Calculated properties

With r2SCAN, we obtain for an In atom (neighbours O at 2.08, 2.09, 2.21, 2.27, 2.27 and 2.41 Å; nearest metal Ga at 3.09 Å; 4.67 Å from the defect) at an O vacancy (charge +1; the missing O was bonded to 1 In and 2 Ga; nearest metals In at 2.1 Å, Ga at 2.3 Å, Ga at 2.4 Å, In at 3.1 Å and Ga at 3.5 Å) in amorphous indium-gallium oxide (1:2 In:Ga) (remark: a learned potential made the glass; this form is never the stable one in HSE06) an integrated s spin density within the atom's PAW sphere of 0.003 electrons, a p contribution to the atom's net spin in its projector augmented-wave (PAW) sphere of 0.001 electrons and an atomic d spin population ρd within the PAW radius of 0.001 electrons.
With HSE06 on r2SCAN geometries, we obtain for the 3C polytype of SiC (F-43m) with nitrogen substituting for 6.25% of the carbon at a dopant density of 3.0×10²¹ cm⁻³ (periodically repeated neutral dopants, lattice constants fixed at the undoped r2SCAN values, no SOC) (remark: not checked against measurements) a free-electron count per dopant of 1 and a calculated bandgap of the undoped material of 2.223 eV.
Calculations on one impact of a neutral 4 eV Xe atom on clean Pt(111) (45° off-normal incidence, aimed along a line 1.37 Å from one top-layer Pt atom and 0.74 Å from another, substrate temperature 0 K) with r2SCAN molecular dynamics (remark: one trajectory, not a mean) yield a kinetic energy of the retained atoms at the end of the 448 fs run of 0.54 eV, an end-of-run PE gain (after 448 fs) of 0.66 eV and a cumulative energy removed by heat-bath damping at the end of the run (t = 448 fs) of 0.31 eV.
Calculations on a single Rh adatom on the Rh_0.75Au_0.25 surface alloy on Rh(111) (alloyed in the top layer only) with PBEsol (remark: the same calculation in r2SCAN+rVV10 missed its lab check on metal adatoms; functionals disagree on its spin; the added element's arrangement is assumed) yield a ΔE_ads from the free atom (negative = exothermic) of -4.949 eV.
With rev-vdW-DF2, we obtain for scission of surface-bound AlH2(CH2CHCH2) into surface-bound AlH2 and CH2CHCH2 on the Al/Co termination of CoAl(110) a length of the breaking Al-C bond in the transition state of 2.71 Å, an absolute value of the transition-state imaginary frequency, frozen slab of 144 cm-1, a net atomic Bader charges summed over the adsorbate in the transition state of -0.30 e and a ZPE difference between transition state and initial state of -0.02 eV.
Calculations on α-PbO2-type TiO2 co-doped with 1 Y on Ti sites and 1 F on O sites in 8 formula units (most stable configuration found, fully relaxed cell, P1 symmetry) with r2SCAN+rVV10 (remark: not checked against measurements; the α-PbO2-type cell is partly reconstructed; the α-PbO2-type cell's phonons weren't tested) yield a shortest lattice parameter of 4.658 Å, a middle lattice parameter of 4.953 Å, a max(a, b, c) of 5.554 Å, a Vf.u. of 32.02 Å3 and a maximum atomic offset with respect to the ideal structure of 0.35 Å.
Calculations on tricarbonyl(trimethylenemethane)ruthenium adsorbed on a full inhibitor layer of hexanethiol (bound by HexSH → C6H13S* + ½ H2; 5.7 per nm²) on clean Ru(0001) (1.57 nm² supercell) with rev-vdW-DF2//r2SCAN+rVV10 (remark: not checked against measurements) yield a molecular ΔE_ads (negative for binding) of -0.25 eV.
With transition-state theory on r2SCAN+rVV10, we obtain for the reaction Ge2H6(g) → GeH3* + GeH3* (dissociative adsorption) at the two atoms of one dimer (bare Si and bare Si) on otherwise Cl-covered Si(001)-2×1 (2.36 nm² cell) (remark: this method missed its lab check on barriers; a lower path may exist) a lg(r/s⁻¹) per free surface site, gas → TS, 1 Torr, 400 °C of 0.5, a lg(r/s⁻¹) per free surface site, gas → TS, 1 Torr, 600 °C of 0.9, a lg(r/s⁻¹) per free surface site, gas → TS, 1 Torr, 800 °C of 1.1, a lg(r/s⁻¹) per free surface site, gas → TS, 1 Torr, 1000 °C of 1.3, a log10 k_ads→TS (k in s⁻¹) at 400 °C of 6.3 and a log10 k_ads→TS (k in s⁻¹) at 600 °C of 7.8.
Calculations on the gas-phase dissociative electron attachment e⁻ + Y(EtCp)3 → Y(EtCp)2 + EtCp⁻ with r2SCAN-D4//ωB97X-D3(BJ) (remark: not checked against measurements) yield a thermochemical onset at 0 K of 2.24 eV.
With PBEsol + transition-state theory with r2SCAN vibrations, we obtain for the Al vacancy on Al-terminated θ-CuAl2(110) (lowest-energy surface reconstruction found within the (1×1) cell) (remark: the same calculation in r2SCAN missed its lab check on pure metals' adatoms; the path runs obliquely to this direction) a base-10 logarithm of the defect diffusion coefficient (cm²/s) parallel to [1-11] at 300 °C of -9.2, a lg(δD) for surface mass transport parallel to [1-11], δD in cm³/s, T = 100 °C, stoichiometric crystal of -27.8, a lg(δD) for surface mass transport parallel to [1-11], δD in cm³/s, T = 300 °C, stoichiometric crystal of -21.8 and a lg(δD) for surface mass transport parallel to [1-11], δD in cm³/s, T = 400 °C, stoichiometric crystal of -20.2.
With r2SCAN on r2SCAN+rVV10 geometries, we obtain for an F atom (bonded to Ge of the surface; one of 2 alike) of reacted F2 (split into 2 × F (on Ge)) on clean Ge(100)-p(2×2) with buckled dimers (adsorbate coverage of 0.78 per nm²) (remark: other products may be lower) an atoms-in-molecules (AIM) charge on F in the ground state of -0.71 e, a QTAIM charge of F in the presence of the core hole, including the hole's charge of 0.00 e, a change in adsorbate Bader electron population from the ground state to the core-hole state (overestimates electron transfer) of 0.27 and a difference between the highest and lowest initial-state F 1s shifts of like atoms of 0.12 eV.
Calculations on an O atom (bonded to H and C, and to Al of the surface) of intact adsorbed BuOH on amorphous Al2O3 with 7.2 OH per nm² (coverage 0.90 per nm²) with r2SCAN on r2SCAN+rVV10 geometries (remark: one small patch, and a learned potential made the glass; the surface is metastable, as it has a lower form) yield an atoms-in-molecules (AIM) charge on O in the ground state of -1.25 e, a QTAIM charge of O in the presence of the core hole, including the hole's charge of -0.94 e and a change in adsorbate Bader electron population from the ground state to the core-hole state (overestimates electron transfer) of 0.12.